{"compound": "Al17O21N3", "space_group": "P1", "system": "Zn on Al's site", "method": "r2SCAN, against HSE06's band edges", "defect's acceptor level, above the valence-band top [eV]": 1.32, "defect's deepest level, from the nearer band edge [eV]": 1.32, "peak of the defect's emission [eV]": 3.17, "defect's classical barrier to capture [eV]": 1.81}